LaZn2As2 (P-3m1), (11-20) surface, 8.5 Å film by hybrid DFT (HSE06) -> electronic DOS in a window of about ±0.2 eV centered on the Fermi energy 0.417 states/eV per atom
RhCo3Pt, (11-20) film, about 8 Å thick, with Cu for the outermost Rh by DFT-PBEsol -> electronic DOS in a window of about ±0.2 eV centered on the Fermi energy 1.182 states/eV per atom, spin polarization around the Fermi energy -46.23 %, largest local spin magnetic moment μ_spin 1.970 μB
Ni3In (P63/mmc), (10-10) surface, 9.1 Å film by DFT-PBEsol -> electronic DOS in a window of about ±0.2 eV centered on the Fermi energy 1.074 states/eV per atom, spin polarization around the Fermi energy -41.98 %, largest local spin magnetic moment μ_spin 0.355 μB
ScCoFeGe2 (I-4m2), (100) surface, 3.9 Å film by HISS -> electronic DOS in a window of about ±0.2 eV centered on the Fermi energy 0.295 states/eV per atom, spin polarization around the Fermi energy -18.44 %, largest local spin magnetic moment μ_spin 3.052 μB
L12 Pd3Cu, (311) facet, 11.5 Å thin film by HISS (remark: doubtful) -> electronic DOS in a window of about ±0.2 eV centered on the Fermi energy 0.606 states/eV per atom
SrAu2AgZn2 (P-3m1), (10-10) surface, 7.7 Å film by DFT-PBEsol -> electronic DOS in a window of about ±0.2 eV centered on the Fermi energy 0.353 states/eV per atom
Ta3W2Mo2 (P-1), (010) surface, 6.0 Å film by hybrid DFT (HSE06) -> electronic DOS in a window of about ±0.2 eV centered on the Fermi energy 0.895 states/eV per atom
Au6CuAl2 (Fmmm), (001) surface, 12.4 Å film by HSEsol (remark: doubtful) -> electronic DOS in a window of about ±0.2 eV centered on the Fermi energy 0.279 states/eV per atom
orthorhombic Ni1 Sc3 Zn2 (Cmmm, no. 65), (010) facet, 6.9 Å thin film by optB88-vdW -> electronic DOS in a window of about ±0.2 eV centered on the Fermi energy 1.242 states/eV per atom
orthorhombic Fe1 N1 Ti3 (Cmcm, no. 63), (110) facet, 8.6 Å thin film by DFT (r2SCAN) -> electronic DOS in a window of about ±0.2 eV centered on the Fermi energy 0.754 states/eV per atom
tetragonal Cu1 Hf1 Pd1 (I4mm, no. 107) by BEEF-vdW -> electronic DOS in a window of about ±0.2 eV centered on the Fermi energy 0.414 states/eV per atom, Fermi velocity averaged over the Fermi surface 4.798 10⁵ m/s
NiAu4 (I4/m), (110) surface, 13.4 Å film by WC -> electronic DOS in a window of about ±0.2 eV centered on the Fermi energy 0.551 states/eV per atom